Calculated properties

Measurements on SiO2 (amorphous) find an ionisation energy of 9.4 eV.
Q: What does r²SCAN+D3(BJ) give for the (101) surface of stishovite (SiO2) (space group P42/mnm) (9.0 Å film)?
A: The ionization potential (IP) is 7.27 eV.

Task: estimate the DFT-r2SCAN result for a (100)-oriented surface of EuFCl (space group P4/nmm, #129) (t_film = 10.1 Å).
Answer: ionization potential (IP) 2.09 eV

Task: estimate the HSEsol+SOC result for a (100)-oriented surface of PbO₂ (space group Pnma, #62) (t_film = 12.2 Å).
Answer: ionization potential (IP) 7.88 eV

Q: What does DFT-PBEsol give for a (101̄0)-oriented surface of CdPbSe₂ (space group P6₃mc, #186) (t_film = 7.3 Å)?
A: The ionization potential (IP) is 5.28 eV.

Task: estimate the DFT-HSE06 result for the (010) surface of ZrO2 (space group C2/m) (16.3 Å film).
Answer: ionization potential (IP) 7.48 eV

Q: What does optB88-vdW give for a (101̄0)-oriented surface of RhKSe₂ (space group P3̄m1, #164) (t_film = 9.9 Å)?
A: The ionization potential (IP) is 3.92 eV.

Q: What does optB86b-vdW give for a (110)-oriented surface of TaYN₂O (space group Pmc2₁, #26) (t_film = 9.4 Å)?
A: The ionization potential (IP) is 5.98 eV.

Task: estimate the DFT-PBEsol result for the (110) surface of Al2PAs (space group I-42d) (7.9 Å film).
Answer: ionization potential (IP) 5.59 eV

Task: estimate the DFT-r2SCAN result for a (010)-oriented film of Zn₃Sr₂O₅ (about 8 Å thick, orientation given in the ordered crystal's axes, with magnesium in place of the outermost zinc).
Answer: ionization potential (IP) 4.38 eV

Q: What does mBEEF give for a (100)-oriented surface of Rb₂PBr₅ (space group I4mm, #107) (t_film = 15.4 Å)?
A: The ionization potential (IP) is 6.20 eV.

Q: What does BLYP give for a (101̄0)-oriented surface of Co₂CdF₆ (space group P3̄1m, #162) (t_film = 13.4 Å)?
A: The ionization potential (IP) is 5.09 eV.

Q: What does DFT-r2SCAN give for a (101̄1)-oriented surface of ilmenite SnZnO₃ (t_film = 17.5 Å)?
A: The ionization potential (IP) is 7.02 eV.

Q: What does DFT-HSE06 give for the (11-20) surface of Ga3AlPSb3 (space group P3m1) (10.5 Å film)?
A: The ionization potential (IP) is 5.09 eV.

Task: estimate the r²SCAN+D4 result for the (110) surface of LaBrI2 (space group P21/m) (11.6 Å film).
Answer: ionization potential (IP) 6.66 eV

Task: estimate the DFT (LDA) result for a nanosheet of BiSF (space group P3m1, #156) (number of layers: 2) (remark: doubtful).
Answer: ionization potential (IP) 7.11 eV

Q: What does DFT-PBEsol give for a (010)-oriented surface of ZnNi₂SrF₈ (space group Cmmm, #65) (t_film = 10.5 Å)?
A: The ionization potential (IP) is 5.60 eV.